## clean InSb(110), reaction H2S(g) → SH* + H* (dissociative adsorption; SH goes to the In atom and H to the Sb atom) at two bonded surface atoms (bare In and bare Sb), 1.80 nm² cell
r2SCAN+rVV10 results
TS distance between the S and In atoms that become bonded: 2.58 Å
TS distance between the H and Sb atoms that become bonded: 1.93 Å
R(S-H) in the transition-state geometry, bond broken: 1.90 Å
lower bound on ν_imag at the transition state: 601 cm-1